Simulation summary

BAs (space group F-43m) doped with Ge to 2.3×10²¹ cm⁻³ (6.25% substitution of As), regularly spaced neutral dopants, constrained to the pristine r2SCAN cell, no SO coupling / TASK on r2SCAN geometries (remark: the same calculation in HSE06 missed its lab check) / hole Drude effective mass: 0.346 mₑ / bare free-carrier plasmon energy: 3.02 eV